Simulation summary

Calculations on LiInGe2O6 (space group R3, rhombohedral) with PBEsol yield a reciprocal of the direction-averaged inverse hole effective mass of 2.024 m₀, a shear modulus (VRH average) of 95.31 GPa, a VRH Young's modulus of 241.2 GPa, an elastic stiffness constant C11 of 325.8 GPa and an elastic stiffness constant C12 of 128.6 GPa. With r2SCAN, we obtain for NaLiTa2S4 (space group P-3m1) (-1% biaxial strain in the (0001) plane) a minimum optical phonon frequency ω_min at the Γ point (imaginary modes negative) of 46.04 cm⁻¹. Calculations on IrAl6Si2 (space group P-62m) with HSE06 yield a calculated bandgap of 0.00 eV. With PBEsol+SOC, we obtain for AgAlSiSe4 (space group I-4) (+2% uniaxial strain along [001]) a calculated lowest direct bandgap of 1.970 eV. Calculations on Al2BP3 (space group Imm2, orthorhombic) with DD-r²SCANH yield a calculated bandgap of 1.65 eV. Calculations on CsLiH4N2 (space group Pm, monoclinic) with r2SCAN yield a cell volume per atom of 14.0 Å³ per atom. Calculations on YTiNbIr2 (space group I-4m2) with MS-B86bl yield a calculated bandgap of 0.00 eV. With PET-OMAD-S (machine-learned potential), we obtain for zinc-blende SiGe a cell volume per atom of 21.2 Å³ per atom. Calculations on K2SrOsO6 (space group Fm-3m) with MACE-MPA-0 (machine-learned potential) yield a ΔEf of -1.82 eV per atom. Calculations on hafnium titanium sulfide (HfTi4S10) (space group C2/m, monoclinic) with r²SCAN+rVV10 yield an average distance from the Ti site to its 6 nearest neighbors of 2.428 Å. With SevenNet-l3i5 (machine-learned potential), we obtain for hafnium tantalum tungsten carbide (HfTaW2C4) (space group Cmmm, orthorhombic) an incompressibility of 308 GPa. With PBEsol, we obtain for Be5SSe4 (space group R3m, rhombohedral) a reciprocal of the direction-averaged inverse hole effective mass of 0.390 m₀, a shear modulus (VRH average) of 55.96 GPa, a VRH Young's modulus of 136.9 GPa, an elastic stiffness constant C11 of 165.6 GPa and an elastic stiffness constant C12 of 45.75 GPa. Calculations on ZrTaW8 (space group P-1) with PBEsol yield a calculated bandgap of 0.00 eV. Calculations on the Zr-Pd-Au compound Zr4PdAu (space group I422, tetragonal) with r²SCAN+SOC yield a N(E) within ~0.2 eV of EF of 0.937 states/eV per atom. With B3LYP, we obtain for SnZrGe2O7 (space group C2) a calculated bandgap of 4.54 eV. With PBEsol, we obtain for Zr2AuZn (space group P4mm) (remark: without LO-TO splitting) a highest optical phonon frequency at Γ of 217 cm⁻¹. Calculations on the Ba-Sr-Mg-Ag compound BaSrMg4Ag6 (space group P6/mmm, hexagonal) with r²SCAN+SOC yield a cell volume per atom of 23.3 Å³ per atom. With HSE06, we obtain for Nb4B2SnS (space group P-6m2, hexagonal) an incompressibility of 180 GPa. Calculations on Ba2ScAuO6 (space group Fm-3m) with r2SCAN (remark: doubtful) yield a reciprocal of the direction-averaged inverse hole effective mass of 2.934 m₀. With r2SCAN, we obtain for MgHgSe2 (space group I-42d) (+2% uniaxial strain along [001]) an E_strained − E_unstrained of 0.932 meV per atom and a tension-positive uniaxial stress of 0.552 GPa. Calculations on Ca2AlTaO6 (space group Fm-3m) with r2SCAN yield a minimum optical phonon frequency ω_min at the Γ point (imaginary modes negative) of -189.8 cm⁻¹. With PET-OMat-S (machine-learned potential), we obtain for TlSrSCl (space group R3m, rhombohedral) a minimum optical phonon frequency ω_min at the Γ point (imaginary modes negative) of 46.43 cm⁻¹, an average κL at 300 K of 1.234 W/(m K), a lattice thermal conductivity κ⊥ (normal to c) at 300 K of 1.696 W/(m K), a lattice thermal conductivity in the c direction at 300 K of 0.309 W/(m K) and a Tr(κL)/3 at 300 K with zero isotopic mass variance of 1.237 W/(m K). With RS-DDH, we obtain for Lu2C3N6 (space group R-3c, rhombohedral) ([1-100] axis strained uniaxially by +0.8%) a calculated lowest direct bandgap of 6.423 eV. Calculations on yttrium gallium silicide (Y4Ga3Si) (space group Cm, monoclinic) with LDA yield a cell volume per atom of 21.9 Å³ per atom.